Crystal & Space group & System & Method & Remark & Result \\
\hline
ZrTaCSn & P-3m1 & O substituting for C (next to 6 Zr), 1 in 8 & HSE06 & - & N(E) within ~0.4 eV of E$_{F}$ 0.335 states/eV per atom \\
CuF$_{5}$Hg & C2/m, no. 12 & substitutional aluminum impurity at the mercury site, 1 in 4 & PBEsol & doubtful: the moment doesn't fit the electron count, so bands are partly filled on this k-mesh & N(E) within ~0.4 eV of E$_{F}$ 0.264 states/eV per atom; spin polarization near E$_{F}$ -5.05 %; net spin magnetization integrated over the cell 1.401 μ_B; maximum spin magnetic moment on a single atom 0.877 μ_B \\
AuPd$_{2}$Si$_{4}$ & R$\bar{3}$m, no. 166 & substitutional aluminum impurity at the silicon site (7-fold site), 1 in 28 & r2SCAN+SOC & - & N(E) within ~0.4 eV of E$_{F}$ 0.298 states/eV per atom \\
AsPd$_{2}$SnSr & Cmme, no. 67 & substitutional silicon impurity at the arsenic site, 1 in 6 & AM05 & - & N(E) within ~0.4 eV of E$_{F}$ 0.488 states/eV per atom \\
Ag$_{4}$CaMg & F$\bar{4}$3m, no. 216 & substitutional gold impurity at the magnesium site, 1 in 4 & PBEsol & - & N(E) within ~0.4 eV of E$_{F}$ 0.463 states/eV per atom \\
Al$_{8}$Co$_{3}$Cu$_{2}$ & Cmmm, no. 65 & substitutional iron impurity at the cobalt site (8-fold site), 1 in 6 & PBEsol & - & N(E) within ~0.4 eV of E$_{F}$ 0.437 states/eV per atom \\
Y8NSe3S3 & R-3m & - & OFR2 & - & N(E) within ~0.4 eV of E$_{F}$ 0.384 states/eV per atom \\
CrN$_{4}$Ti$_{3}$ & R$\bar{3}$m, no. 166 & neutral titanium antisite on the chromium site, 32-atom cell & mBEEF & - & N(E) within ~0.4 eV of E$_{F}$ 0.373 states/eV per atom; spin polarization near E$_{F}$ -8.24 %; net spin magnetization integrated over the cell 5.256 μ_B; maximum spin magnetic moment on a single atom 2.461 μ_B \\